DFT results

1. FeI3 in R-3, on the lattice of RuI3: vdW-DF-cx net moment 1.07 μB per atom
2. Na2Sn2O5 in C2/m: PBEsol volume 16.3 Å³ per atom
3. monoclinic CrMnF5 in C2/c, monoclinic: vdW-DF-C09 net moment 1.14 μB per atom
4. orthorhombic InAuS2 in Pna2_1, orthorhombic: PET-OMat-S (machine-learned potential) (remark: without LO-TO splitting) top optical phonon 350 cm⁻¹